Computed values

Calculations on cyclo[CH(O)CHCH2CH2CHCH] adsorbed on Rh(211) with RPBE//rev-vdW-DF2 (remark: the same calculation in rev-vdW-DF2 missed its lab check) yield an energy of formation from H2O(g), CH4(g) and H2(g) of 7.73 eV.
Calculations on CHC adsorbed on Ru(10-15) with optB88-vdW//rev-vdW-DF2 (remark: the same calculation in rev-vdW-DF2 missed its lab check) yield a formation energy ΔEf with respect to gaseous CH4 and H2 of 1.40 eV.
Calculations on an N vacancy near the interface of Si3N4 on Si(001) (3.2 Å into the amorphous Si3N4 from interface 1, at a site bonded to 3 Si, Fermi level at the VBM of Si, against N2 molecules) with HSE06 (remark: one site in one model; the defect moves or rebonds away from this site; not checked against measurements) yield a formation energy of the defect with charge q = -1 of 3.62 eV.
Calculations on Si adatom on Mo(110) precovered with 16.9 Si atoms per nm² (1.12 nm² surface supercell) with RPBE//rev-vdW-DF2 (remark: the same calculation in rev-vdW-DF2 missed its lab check on clean surfaces) yield a formation energy ΔEf with respect to gaseous SiH4 and H2 of 0.35 eV and a change in adsorption energy relative to the clean surface (positive = weaker binding) of 1.23 eV.
With rev-vdW-DF2, we obtain for SiCl2CH2CHCH2 adsorbed on Ni/Si-terminated NiSi(111) (remark: this method missed its lab check) a reaction energy of formation from gaseous CH4, SiH4, HCl and H2 of -1.01 eV.
With r2SCAN+rVV10//rev-vdW-DF2, we obtain for Mo(NH3)Br2 adsorbed on Mo/N-terminated β-Mo2N(001) (remark: the same calculation in rev-vdW-DF2 missed its lab check; some starts fell apart, so it may be short-lived) a ΔEf [Mo(s), HBr(g), NH3(g), H2(g) reference] of -4.56 eV.
Calculations on Hf(HI)(NH)I adsorbed on the Hf/N-terminated HfN(100) surface with rev-vdW-DF2 (remark: this method missed its lab check; the program warned about an electronic state; some starts fell apart, so it may be short-lived) yield a ΔEf [Hf(s), HI(g), NH3(g), H2(g) reference] of -3.82 eV.
Calculations on cyclo[CH(SiCl2)CHCHCHCH] on Si-terminated PtSi(011) (axes b < a < c) with rev-vdW-DF2 (remark: this method missed its lab check) yield a reaction energy of formation from gaseous HCl, SiH4, CH4 and H2 of 1.83 eV.
With RPBE//rev-vdW-DF2, we obtain for SiClF adsorbed on Si-terminated C49-TiSi2(021) (axes a < c < b) (remark: the same calculation in rev-vdW-DF2 missed its lab check) a reaction energy of formation from gaseous HF, SiH4, HCl and H2 of -2.02 eV.
Calculations on Al(iPr-amd)I adsorbed on Al-terminated θ-CuAl2(001) (iPr-amd: N,N'-diisopropylacetamidinate) with RPBE//rev-vdW-DF2 (remark: the same calculation in rev-vdW-DF2 missed its lab check) yield a formation energy with Al(s), CH4(g), NH3(g), HI(g) and H2(g) as reference species of 6.97 eV.
With HSE06, we obtain for the Cl_O defect in amorphous InGaZnO4 with a low mass density of 5.53 g cm⁻³ (EF = EC, μ = ½E(Cl2) and ½E(O2), site with original d(O–Ga) = 1.86 Å, d(O–Zn) = 1.96 Å, d(O–In) = 2.11 Å) (remark: a learned potential made the glass; not checked against measurements; one site in one model) a formation energy at charge +1 of 1.30 eV and a formation energy at charge -1 of 1.79 eV.
With HSE06, we obtain for an O vacancy near the interface of SiO2 on the polar faces of GaN (2.5 Å into the amorphous SiO2 from interface 1, the Ga face, (0001), of GaN against SiO2, at a site bonded to 2 Si, Fermi level at the VBM of GaN, against O2 molecules) (remark: one site in one model; not checked against measurements) a formation energy of the defect with charge q = +1 of 4.35 eV and a formation energy of the defect with charge q = 0 of 5.18 eV.
With DD-PBE0, we obtain for self-trapped holes (a peroxide at charge +2) in amorphous In-Ga-Zn oxide (In:Ga:Zn = 1:3:6) (on atoms within a few Å of an O site at the top of the valence band, originally bonded to Ga at 1.86 Å, Zn at 1.92 Å, In at 2.11 Å, Fermi level at the conduction band minimum, against the perfect film) (remark: a learned potential made the glass; not checked against measurements, and a related check on crystals missed; one site in one model) a formation energy at charge +2 of 5.30 eV.
Calculations on CH3CCHC(CH2)O adsorbed on the Si-terminated NiSi2(111) surface with RPBE//rev-vdW-DF2 (remark: the same calculation in rev-vdW-DF2 missed its lab check) yield an energy of formation from CH4(g), H2O(g) and H2(g) of 6.21 eV.
With HSE06, we obtain for a Si vacancy near the interface of pseudomorphic Si0.75Ge0.25 on Si(001) (4.8 Å into the Si0.75Ge0.25 from interface 1, at a site bonded to 4 Si, Fermi level at the VBM of Si0.75Ge0.25, against Si) (remark: one site in one model; the defect moves or rebonds away from this site; not checked against measurements) a formation energy of the defect with charge q = +2 of 4.07 eV and a formation energy of the defect with charge q = +1 of 3.90 eV.
With r²SCAN, we obtain for amorphous indium gallium oxide (1:1 In:Ga) with one O replaced by F (O site, d(In–O) = 2.05, 2.06, 2.09 Å in the defect-free cell, EF = E_CBM, chemical potentials from ½F2 and ½O2) (remark: a learned potential made the glass; not checked against measurements; one site in one model; the ion has left its site, so it's more like an interstitial near a neutral vacancy) a formation energy at charge -1 of 0.48 eV.
With HSE06, we obtain for fluorine substituting for oxygen in amorphous indium gallium zinc oxide (In:Ga:Zn = 10:1:1) (relative to half a molecule each of F2 and O2, electron chemical potential at the CBM, O site with original nearest neighbours Ga at 1.86, 1.87 Å and Zn at 1.97 Å) (remark: a learned potential made the glass; not checked against measurements; one site in one model) a formation energy at charge +1 of -1.44 eV.
With RPBE//rev-vdW-DF2, we obtain for cyclo-C(CH)CHCHCHCH adsorbed on Ir(211) (remark: the same calculation in rev-vdW-DF2 missed its lab check) a formation energy ΔEf with respect to gaseous CH4 and H2 of 6.91 eV.
With DD-PBE0, we obtain for amorphous indium gallium oxide (1:5 In:Ga) with one O replaced by F (relative to half a molecule each of F2 and O2, electron chemical potential at the CBM, O site with original nearest neighbours Ga at 1.82, 1.85 Å and In at 2.13 Å) (remark: a learned potential made the glass; not checked against measurements; one site in one model; includes a lasting rearrangement of the glass) a formation energy at charge -1 of 0.54 eV.
With optB88-vdW//rev-vdW-DF2, we obtain for atomic O adsorbed on Al-terminated RuAl(100) precovered with 16.7 O per nm² (1.07 nm² surface supercell) (remark: the same calculation in rev-vdW-DF2 missed its lab check on clean surfaces; the surface itself rearranges; the layer rearranges into a lower form than its reference; the layer has a lower arrangement that the search missed) a formation energy ΔEf with respect to gaseous H2O and H2 of -3.09 eV and a change in adsorption energy relative to the clean surface (positive = weaker binding) of -1.79 eV.
With RPBE//rev-vdW-DF2, we obtain for CHCCHC adsorbed on the Al/Ir-terminated IrAl(110) surface (remark: the same calculation in rev-vdW-DF2 missed its lab check) a formation energy ΔEf with respect to gaseous CH4 and H2 of 6.82 eV.
Calculations on nitrogen substituting for oxygen in amorphous indium gallium zinc oxide (In:Ga:Zn = 4:1:1) (O site, d(In–O) = 2.08, 2.12, 2.13 Å in the defect-free cell, EF = E_CBM, chemical potentials from ½N2 and ½O2) with HSE06 (relaxed in HSE06) (remark: a learned potential made the glass; not checked against measurements, and a related check on crystals missed; one site in one model) yield a formation energy at charge 0 of 4.40 eV and a formation energy at charge -1 of 4.84 eV.
Calculations on H interstitial in amorphous In-Ga-Zn-O (In:Ga:Zn = 1:2:1) (3-site average, 2 In and 1 Zn neighboring the hydroxyl O, EF = EC, ½H2 reference) with HSE06 (remark: a learned potential made the glass; not checked against measurements) yield a formation energy at charge +1 of -0.54 eV.
Calculations on SiFCH3 adsorbed on Si/Ti-terminated Ti5Si3(0001) with rev-vdW-DF2 (remark: this method missed its lab check; the program warned about an electronic state) yield a reaction energy of formation from gaseous CH4, SiH4, HF and H2 of -2.34 eV.